Simulation summary

## Ba2N (R-3m), (10-11) surface, 10.1 Å film
rev-vdW-DF2 results
remark: doubtful: it includes the strain energy of another functional's geometry
E_surf: 0.33 J/m²

## Mg1 O2 Zn1 (Cmmm, #65), (010)-oriented surface, 3.9-Å-thick slab
PET-OMat-S (machine-learned potential) results
E_surf: 2.96 J/m²

## NiAs-type CrTe, (10-10)-oriented surface, 7.0-Å-thick slab
PBEsol results
E_surf: 0.58 J/m²

## Nb1 P2 Ta1 (Imm2, #44), (100)-oriented surface, 6.7-Å-thick slab
PET-OMat-S (machine-learned potential) results
E_surf: 2.54 J/m²

## alpha-quartz GeO₂, (0001)-oriented surface, 7.6-Å-thick slab
r2SCAN results
E_surf: 1.03 J/m²

## S1 Se1 Zn2 (Cm, #8), (010)-oriented surface, 5.8-Å-thick slab
PBE results
remark: doubtful: it includes the strain energy of another functional's geometry
E_surf: 0.49 J/m²

## MgO (F-43m), (110) surface, 6.5 Å film
AM05 results
remark: doubtful: it includes the strain energy of another functional's geometry
E_surf: 1.42 J/m²
expt.: MgO (Fm-3m): mean surface energy = 1.04 J/m² (powder, heat of solution)

## Al1 Ga1 N4 Y2 (Cm, #8), (010)-oriented surface, 8.7-Å-thick slab
r2SCAN results
remark: doubtful: it includes the strain energy of another functional's geometry
E_surf: 0.78 J/m²

## Ge2 Mo1 Si2 W1 (C2/m, #12), (110)-oriented surface, 6.1-Å-thick slab
PET-OMat-S (machine-learned potential) results
E_surf: 1.72 J/m²

## Na2 O1 Se1 (P4/mmm, #123), (110)-oriented surface, 8.2-Å-thick slab
PBE results
E_surf: 0.40 J/m²

## B2 CoAl, (110)-oriented surface, 8.0-Å-thick slab
PW91 results
remark: doubtful: it includes the strain energy of another functional's geometry
E_surf: 2.10 J/m²

## Bi1 Cu1 O1 Te1 (P4/nmm, #129), (100)-oriented surface, 8.0-Å-thick slab
MACE-MPA-0 (machine-learned potential) results
E_surf: 0.26 J/m²

## Heusler TiRu₂Al (Fm-3m, #225), (110)-oriented surface, 4.3-Å-thick slab
r²SCAN+SOC results
remark: doubtful: it includes the strain energy of another functional's geometry
E_surf: 2.56 J/m²

## Bi1 Pb1 (P4/mmm, #123), (110)-oriented surface, 9.8-Å-thick slab
PBEsol results
E_surf: 0.42 J/m²

## SrGe2 (P-3m1), (11-20) surface, 10.3 Å film
RPBE+D3 results
remark: doubtful: it includes the strain energy of another functional's geometry
E_surf: 0.69 J/m²

## bcc Fe (Im-3m), (001) surface, 8.5 Å film
MEAM (force field) results
E_surf: 2.51 J/m²
expt.: Fe (δ, Im-3m): mean surface energy = 2.08 J/m² (polycrystal)

## Hg3 Li1 (P6₃/mmc, #194), (0001)-oriented surface, 9.6-Å-thick slab
PBE results
remark: doubtful
E_surf: 0.36 J/m²

## Co2CuAl (C2/c), (001) surface, 6.2 Å film
PBEsol results
E_surf: 1.80 J/m²

## Al1 As2 Ga2 Sb1 (Imm2, #44), (100)-oriented surface, 6.2-Å-thick slab
PBEsol results
E_surf: 0.70 J/m²

## Au3 In1 (Pmmn, #59), (001)-oriented surface, 10.3-Å-thick slab
PBEsol results
E_surf: 0.74 J/m²

## Sc2V (P-6m2), (11-20) surface, 9.4 Å film
PBEsol results
E_surf: 1.58 J/m²

## C1 Ge1 Si2 (Cm, #8), (010)-oriented surface, 3.5-Å-thick slab
PET-OMat-S (machine-learned potential) results
E_surf: 0.57 J/m²

## Ni3 Sb2 Sn2 (C2/m, #12), (001)-oriented surface, 15.4-Å-thick slab
PBEsol results
E_surf: 0.87 J/m²

## rock-salt ZnO, (001)-oriented surface, 6.5-Å-thick slab
PBE results
E_surf: 0.60 J/m²

## As3 Ga1 In2 (I-4m2, #119), (100)-oriented surface, 4.2-Å-thick slab
PBEsol results
E_surf: 0.49 J/m²

## Hf1 Zr1 (R-3m, #166), (10-10)-oriented surface, 6.3-Å-thick slab
PBE results
E_surf: 1.75 J/m²

## RhO2 (P42/mnm), (001) surface, 9.3 Å film
PBEsol results
remark: doubtful: it includes the strain energy of another functional's geometry
E_surf: 2.17 J/m²

## CaC2-type LaC₂, (110)-oriented surface, 8.4-Å-thick slab
PBE results
E_surf: 0.53 J/m²

## Mg1 O3 Zn2 (C2/m, #12), (100)-oriented surface, 8.9-Å-thick slab
rigid-ion Morse (force field) results
E_surf: 1.96 J/m²

## rock-salt NaH, (001)-oriented surface, 16.8-Å-thick slab
WC results
remark: doubtful: it includes the strain energy of another functional's geometry
E_surf: 0.22 J/m²

## Fe1 Ni1 (Pmmn, #59), (100)-oriented surface, 5.0-Å-thick slab
PET-OMat-S (machine-learned potential) results
E_surf: 2.38 J/m²

## In2Al3P5 (Imm2), (100) surface, 6.0 Å film
PET-OMat-S (machine-learned potential) results
E_surf: 0.79 J/m²